Calculated properties

Task: estimate the LAK on r²SCAN geometries result for the O atom (of those within 4 Å) whose 1s level changes most at interstitial H (charge -1) in a-InZnO (In:Zn = 1:3) (remark: such values missed their lab check; a learned potential made the glass; some sites may ionize in a larger cell; some sites aren't minima in HSE06; some sites include a lasting rearrangement of the glass; most sites probably have a lower form).
Answer: ¹⁷O C_Q magnitude (mean of 28 sites) 2.52 MHz, lowest absolute value of C_Q(¹⁷O) across 28 sites 0.50 MHz, highest absolute value of C_Q(¹⁷O) across 28 sites 4.67 MHz, site-to-site variation in the absolute ¹⁷O quadrupole coupling constant C_Q (1σ, 28 sites) 1.10 MHz, average absolute ¹⁷O quadrupole coupling constant C_Q for the 7 sites where O is bonded to 2 In and 2 Zn 1.81 MHz and average absolute ¹⁷O quadrupole coupling constant C_Q for the 13 sites where O is bonded to 1 In and 3 Zn 2.57 MHz